First-principles data

When ZrSnSSe3 [P21/m] is calculated with rev-vdW-DF2 (remark: doubtful: the gap is so narrow that the bands may be inverted), the orientationally averaged effective hole mass (harmonic average) is 0.597 mₑ.
When CuAg2Sc3 [P-3m1] is calculated with MACE-MPA-0 (machine-learned potential) (remark: without LO-TO splitting), the top zone-centre optical mode is 184 cm^-1.
We ran PBEsol on Ti2MoNbO8 [C222] ((001) biaxial strain, ε = -4.5%) and found that its magnetization M is 0.17 μB per atom.
We ran mBEEF on Ga2Cr2Y [I4/mmm] and found that its density of states within about 0.2 eV of the Fermi energy is 0.608 states/eV per atom and its maximum site-projected spin moment is 3.610 μ_B.
When SnPtU [P-62m] ([1-100] axis strained by +1.5%, remaining dimensions unchanged) is calculated with PBEsol, the density of states within about 0.2 eV of the Fermi energy is 2.479 states/eV per atom, the spin polarization near the Fermi level is 73.76 %, the maximum site-projected spin moment is 2.242 μ_B, the ΔE vs. the undeformed cell is 2.651 meV per atom and the σ_uniaxial (tensile > 0) is 2.386 GPa.
We ran r2SCAN on Cu3CdPd [C2/c] and found that its mean atomic volume is 13.8 Å³/atom.
When CuSiO3 [Pmma] (-2.4% (001) biaxial strain, out-of-plane dimension fixed) is calculated with HSE06+D3(BJ) (remark: not the ground state), the maximum site-projected spin moment is 0.748 μ_B.
When TaPtF6 [C2/m] is calculated with rev-vdW-DF2, the heat of formation is -2.30 eV per atom.
When CNH6F [R3m] is calculated with rev-vdW-DF2 (remark: doubtful), the orientationally averaged effective hole mass (harmonic average) is 3.979 mₑ.
When Ga2Mn2Se5 [P-3m1] is calculated with PBEsol+DMFT (remark: not the ground state), the calculated energy gap is 0.38 eV.
We ran rev-vdW-DF2 on Sn2TaSe4Te2 [P3m1] and found that its mean atomic volume is 26.3 Å³/atom.
When PbMn4Sc4Si3 [I4mm] (alternating spin-up and spin-down (101) planes) is calculated with optB88-vdW, the magnetization M is 0.00 μB per atom.
We ran r2SCAN on ScAl3B2N6 [P3m1] (at 10 GPa) and found that its mean atomic volume is 9.2 Å³/atom.
We ran r2SCAN on hexagonal FeMnGe (under uniaxial strain of +2% in the [1-100] direction) and found that its density of states within about 0.2 eV of the Fermi energy is 0.389 states/eV per atom, its spin polarization near the Fermi level is 5.12 %, its maximum site-projected spin moment is 3.449 μ_B, its ΔE vs. the undeformed cell is -47.59 meV per atom and its σ_uniaxial (tensile > 0) is 1.431 GPa.
When Al3AsS3 [Cm] is calculated with evGW0@r2SCAN, the calculated energy gap is 2.91 eV.
We ran r2SCAN on Al4NiCr3 [P4/mmm] and found that its heat of formation is -0.25 eV per atom.
When Ga5FeU [P4/mmm] (under uniaxial strain of +3% in the [110] direction) is calculated with PBEsol (remark: doubtful), the lattice parameter a is 4.252 Å, the cell length c is 6.534 Å, the calculated density is 9.038 g/cm³, the average nearest-neighbor distance is 2.600 Å, the smallest first-neighbour distance of iron is 2.469 Å and the maximum first-shell bond length around iron is 2.469 Å. As measured, unstrained Ga5FeU (HoGa5Co type, P4/mmm) has a = 4.261, c = 6.734 Å.
When Mo3Nb2Ti [Cmmm] ((010) biaxial strain, ε = +0.75%) is calculated with r2SCAN, the maximum first-shell bond length around molybdenum is 2.790 Å and the lattice strain Δd/d0 of the (010) planes is -1.110 %.
When D019 Co3Mo (under uniaxial strain of -2% in the [1-100] direction) is calculated with PBEsol+DMFT, the maximum dynamically screened moment of a d shell in the paramagnetic state is 0.241 μ_B, the instantaneous d-shell moment (maximum over sites) is 1.761 μ_B and the mass enhancement factor is 1.520.
When NiRhLa2B2N2 [P-4m2] is calculated with r2SCAN, the mean atomic volume is 13.5 Å³/atom.
We ran SevenNet-0 (machine-learned potential) on TlOsBr6 [R-3m] (under uniaxial strain of +1.5% in the [11-20] direction) and found that its ΔE vs. the undeformed cell is 0.092 meV per atom and its σ_uniaxial (tensile > 0) is 0.057 GPa.
We ran PET-MAD-S 1.6 (machine-learned potential) on In3HfTi12 [Imm2] and found that its mean atomic volume is 18.2 Å³/atom.
We ran MACE-MPA-0 (machine-learned potential) on Fe3Se [Cmcm] and found that its K0 is 84 GPa.
We ran MACE-MPA-0 (machine-learned potential) on AlFe8Ti3 [P3m1] and found that its K0 is 118 GPa.
When Co4FeCr3 [P2/m] is calculated with PBEsol, the mean atomic volume is 10.2 Å³/atom.
We ran revTPSS on Cu5PdP [P4/mmm] and found that its heat of formation is -0.01 eV per atom.
When Mn2STe [I-42d] is calculated with LDA (remark: not the ground state), the density of states within about 0.2 eV of the Fermi energy is 0.634 states/eV per atom, the spin polarization near the Fermi level is -47.55 % and the maximum site-projected spin moment is 4.116 μ_B.
When Hf2C [P-3m1] (in the Ta2C lattice) is calculated with r2SCAN, the stiffness matrix element C13 is 149.7 GPa, the stiffness matrix element C33 is 463.9 GPa, the stiffness matrix element C44 is 70.32 GPa, the Voigt-Reuss-Hill Poisson ratio ν_VRH is 0.312, the isotropic aggregate VP is 5.274 km/s and the transverse acoustic velocity vT in polycrystalline form is 2.756 km/s.
We ran PET-OMat-S (machine-learned potential) on Ni3PdGe2 [P4mm] and found that its lowest Γ-point phonon frequency excluding acoustic modes (imaginary reported as negative) is 88.04 cm^-1.
When HgCaBaP2 [P1] (ordered P1 structure with 50% unlike-atom pairs) is calculated with PET-MAD-S 1.6+D3(BJ) (machine-learned potential), the relative energy E_rel (reference: Cmc21 ordering) is 99.58 meV per atom.
When Al4CoRh2 [P4/mmm] is calculated with HSE06, the density of states within about 0.2 eV of the Fermi energy is 0.297 states/eV per atom, the G_VRH is 81.81 GPa, the Young's modulus (Voigt–Reuss–Hill average) is 211.8 GPa, the stiffness matrix element C11 is 302.5 GPa, the stiffness matrix element C12 is 91.91 GPa and the stiffness matrix element C13 is 115.7 GPa.
We ran LDA on SrPtZn4 [P-6m2] and found that its calculated energy gap is 0.00 eV.